Au2AgSn [P-6m2] by PBE => energy of formation 0.0 eV per atom
Fe4CoPt5 [P4/mmm] by PET-OMat-S (machine-learned potential) => energy of formation -0.2 eV per atom
LaSc3O6 [P3m1] by PBEsol => energy of formation -3.4 eV per atom
Gd4Rh9Si5 [R-3m] by PBE+U => energy of formation -1.0 eV per atom
TiVO4 [I-4m2], started as I-4m2 by r2SCAN+D3(BJ)-ATM (remark: doubtful: it includes the strain energy of another functional's geometry) => energy of formation -2.9 eV per atom
KBiPb2O6 [I-42m] by MACE-MPA-0 (machine-learned potential) => energy of formation -1.1 eV per atom
TiWAl4 [Amm2] by r²SCAN => energy of formation -0.2 eV per atom
Tm4Zr5Fe2As4 [P4/mbm] by PBE => energy of formation -0.7 eV per atom
AlB2N3 [Cm] by PET-OMat-S (machine-learned potential) (remark: doubtful: it includes the strain energy of another functional's geometry) => energy of formation -0.9 eV per atom
PrCoNi3C [P6/mmm] by PBE => energy of formation -0.1 eV per atom
CuSn2 [I4/mmm] by PET-OMat-S (machine-learned potential) => energy of formation 0.1 eV per atom
Ni4AgCuBi2 [Pm] by r²SCAN (remark: doubtful: it includes the strain energy of another functional's geometry) => energy of formation 0.2 eV per atom
Rh6AgNi [P-6m2] by revTPSS (remark: doubtful: it includes the strain energy of another functional's geometry) => energy of formation 0.2 eV per atom
ordered Ga0.5Al0.5N [Cm] by LDA => energy of formation -1.2 eV per atom
Mg2GeSiN4 [Pc] by PET-OMAD-S (machine-learned potential) => energy of formation -1.0 eV per atom
K3Ca2VO6 [Fddd] by PBE+U => energy of formation -2.4 eV per atom
InB3N4 [Pmm2] by LDA (remark: doubtful: it includes the strain energy of another functional's geometry) => energy of formation -0.5 eV per atom
PbCuH4 [P4/mmm] by AM05 => energy of formation 0.5 eV per atom
NbW2Ge6 [C222] by PET-MAD-S 1.6 (machine-learned potential) => energy of formation 0.0 eV per atom
Ga3Te [Fm-3m] by PBE (remark: doubtful: it includes the strain energy of another functional's geometry) => energy of formation 0.1 eV per atom
HfTa3C4 [C2/m] by LDA (remark: doubtful: it includes the strain energy of another functional's geometry) => energy of formation -0.8 eV per atom
PbMgSeTe [P3m1] by PET-OMat-S (machine-learned potential) => energy of formation -0.7 eV per atom
GePbCSn [P3m1] by revPBE (remark: doubtful: it includes the strain energy of another functional's geometry) => energy of formation 0.7 eV per atom
LiTi2Fe6O13 [P1] by PBE+U => energy of formation -2.2 eV per atom